Calculated properties

At the r2SCAN level, RhMo4V5 (space group P4/mmm, no. 123) shows a worst-axis ρ0λ of 18.9 ×10⁻¹⁶ Ω m².
At the r2SCAN level, Al2PtIrCa (space group P4/nmm, no. 129) shows a worst-axis ρ0λ of 29.8 ×10⁻¹⁶ Ω m².
At the r2SCAN level, Ce4AmN5 (space group I4/mmm) shows a worst-axis ρ0λ of 34.0 ×10⁻¹⁶ Ω m² and a transport spin polarization Pt of -38 %.
According to r2SCAN, GaIr5Ti4 (space group P4/mmm, no. 123) has a worst-axis ρ0λ of 10.0 ×10⁻¹⁶ Ω m².
According to r2SCAN, Sr2GdO4 (space group Pbam) has a worst-axis ρ0λ of 180 ×10⁻¹⁶ Ω m² and a transport spin polarization Pt of 100 %.
At the r2SCAN level, Co2TaY (space group P4/mmm, no. 123) shows a worst-axis ρ0λ of 56.2 ×10⁻¹⁶ Ω m².
At the r2SCAN level, Al3MnTi4 (space group P4/mmm, no. 123) shows a worst-axis ρ0λ of 35.3 ×10⁻¹⁶ Ω m² and a transport spin polarization Pt of 2 %.
According to r2SCAN, Ba2Pd2Sn (space group C2/c) has a worst-axis ρ0λ of 43.8 ×10⁻¹⁶ Ω m².
At the r2SCAN level, Ni2MnMg2 (space group Immm, no. 71) shows a worst-axis ρ0λ of 14.6 ×10⁻¹⁶ Ω m² and a transport spin polarization Pt of 37 %.
At the r2SCAN level, Ir4Rh5Co (space group P4/mmm, no. 123) shows a worst-axis ρ0λ of 14.4 ×10⁻¹⁶ Ω m².
At the r2SCAN level, Sc2PdIn8 (space group P4/mmm) shows a worst-axis ρ0λ of 27.7 ×10⁻¹⁶ Ω m².
At the r2SCAN level, SrPb (space group Cmcm) shows a worst-axis ρ0λ of 64.2 ×10⁻¹⁶ Ω m².